Computed values

DFT-r2SCAN predicts that P-for-Al substitution at the Σ5 (310)[001] symmetric tilt grain boundary in NiAl of CsCl type (solute at the most compressed Al site of the GB, 1 atom per 0.78 nm²) (remark: not checked against measurements) has an impurity segregation energy with respect to a substitutional lattice site in bulk NiAl (negative if bound) of -0.45 eV.